Computed values

crystal, case, theory, remark, Ga 2p XPS binding energy shift vs. the mean over Ga atoms in the defect-free film [eV]
amorphous In-Ga-Zn-O (In:Ga:Zn = 1:1:2), "Ga atom (with a share of the trapped electrons; neighbours O at 1.92, 1.94 and 1.95 Å; nearest metal Zn at 2.51 Å; 1.69 Å from the defect) at an O vacancy holding one H (charge -1; as H on metal; the missing O was bonded to 1 Ga and 2 Zn; nearest metals Zn at 1.6 Å, Ga at 1.7 Å, Zn at 2.1 Å, Zn at 3.2 Å and Ga at 3.3 Å)", LAK ΔSCF on r²SCAN geometries, "not checked against measurements; a learned potential made the glass; it may ionize in a larger cell; metals trap two of the electrons, and in HSE06 such forms are almost never as stable as charge +1; without the cell's charged background, about 0.2 eV higher per unit of positive charge", -0.84